Computed values

DFT-r2SCAN predicts that CuPt2Sr2 (#71) has an imaginary dielectric function ε_2 (interband only) at 0.5 eV of 20, an imaginary dielectric function ε_2 (interband only) at 0.75 eV of 20, an imaginary dielectric function ε_2 (interband only) at 1 eV of 26, an imaginary dielectric function ε_2 (interband only) at 1.25 eV of 16, an imaginary dielectric function ε_2 (interband only) at 1.5 eV of 16 and an imaginary dielectric function ε_2 (interband only) at 2 eV of 9.7.
DFT-r2SCAN predicts that GaMg3Zn8 (#160) has an imaginary dielectric function ε_2 (interband only) at 0.5 eV of 185, an imaginary dielectric function ε_2 (interband only) at 0.75 eV of 140, an imaginary dielectric function ε_2 (interband only) at 1 eV of 94, an imaginary dielectric function ε_2 (interband only) at 1.25 eV of 75, an imaginary dielectric function ε_2 (interband only) at 1.5 eV of 52 and an imaginary dielectric function ε_2 (interband only) at 2 eV of 28.
DFT-r2SCAN gives ThIrBC (P4/nmm) an imaginary dielectric function ε_2 (interband only) at 0.5 eV of 8.0, an imaginary dielectric function ε_2 (interband only) at 0.75 eV of 20, an imaginary dielectric function ε_2 (interband only) at 1 eV of 21, an imaginary dielectric function ε_2 (interband only) at 1.25 eV of 21, an imaginary dielectric function ε_2 (interband only) at 1.5 eV of 18 and an imaginary dielectric function ε_2 (interband only) at 2 eV of 17.
DFT-r2SCAN gives LaNbY (#129) an imaginary dielectric function ε_2 (interband only) at 0.5 eV of 71, an imaginary dielectric function ε_2 (interband only) at 0.75 eV of 53, an imaginary dielectric function ε_2 (interband only) at 1 eV of 46, an imaginary dielectric function ε_2 (interband only) at 1.25 eV of 38, an imaginary dielectric function ε_2 (interband only) at 1.5 eV of 30 and an imaginary dielectric function ε_2 (interband only) at 2 eV of 21.